Formula & Space group & Method & Remark & Mixing enthalpy with respect to C2 NbOBr$_{2}$ and C2 NbOI$_{2}$ [meV/atom] \\
\hline
NbOIBr & P1 & DFT (PBEsol) & doubtful: it includes the strain energy of another functional's geometry & 2.424 \\